Formula	Symmetry	Functional	Reflectance (450 nm) [%]	Reflectance (550 nm) [%]	Reflectance (633 nm) [%]	Reflectance (650 nm) [%]
Ni-Zn compound NiZn2	Pnma	DFT (r2SCAN)	44	53	62	63
As2GePSc4	P2/m	DFT (r2SCAN)	39	37	36	36
La8S3Se4Si	R-3m	r²SCAN+rVV10	20	21	25	27
C2Hf3Se2Ti	P3m1	DFT (r2SCAN)	34	42	51	52
SScTeY	R3m	DFT (r2SCAN)	29	35	45	45
Ca2Pd4Ga3Sn	P-4m2	DFT (r2SCAN)	57	71	75	75
MnFe	P4/mmm	DFT (r2SCAN)	59	57	57	57
Ba3Rh7Zn2	R-3m	DFT (r2SCAN)	53	56	60	60
Au2P3	C2/m	DFT (r2SCAN)	45	45	44	44
SrAgIn2	R-3m	DFT (r2SCAN)	41	40	47	49
Cr3Mn	P4/mmm	DFT (r2SCAN)	45	42	44	45
Zr-Rh-Sn compound ZrRhSn	P-62c	DFT (r2SCAN)	47	55	52	52